DFT results

Q: What does hybrid DFT (HSE06) give for an In-on-Mo substitution (In_Mo) in 2H-MoTe2 in P63/mmc (remark: a charge may not be stable; not checked against measurements)?
A: The E(-/2-) - E_VBM is 0.91 eV and the E_CBM - E(-/2-) is 0.30 eV.

Q: What does DFT-PBEsol give for the band of the Hf-O stretch of OH bonded to Hf (mixed with the motion of the slab's own bonds; one mode per cell) at the reacting site before the step O-H* + HfBr4 → O-HfBr3* + HBr on hydroxylated monoclinic HfO2(-111), with 2.3 terminal OH and 2.3 bridging OH per nm² (1.3 nm² cell) (remark: such values missed their lab check in r2SCAN+rVV10; less sure, as it couples to atoms that were held)?
A: The harmonic vibrational frequency is 521 cm-1.

Q: What does HSE06-D3(BJ)//r2SCAN+rVV10 with a ωB97M-V cluster correction give for the etch step (*CH2)(*O)2SiF + HF(g) + NH3(g) → (*CH2)(*O)SiF2 + *OH + NH3(g) (HF breaking the Si-O back bond, with NH3 as the proton's relay; CH2 in place of one of the site's O neighbours) on α-cristobalite SiO2(101) surface with 4.9 single silanols/nm² (1.63 nm² surface cell) (remark: r2SCAN+rVV10 missed its lab check on barriers; a better way to the gas may need less; a lower adsorbed state, with the proton already passed, may exist)?
A: The effective activation energy Ea,eff (largest rise from any state to any subsequent state, desorption included) is 1.59 eV.

Task: estimate the rev-vdW-DF2 result for C2H5 on Hf/N-terminated HfN(100) (remark: the program warned about an electronic state).
Answer: total net Bader charge summed over the adsorbate atoms -0.65 e, ΔΦ upon adsorption (1 adsorbate per 1.03 nm²) 0.25 eV and largest harmonic frequency of the adsorbed species 2936 cm-1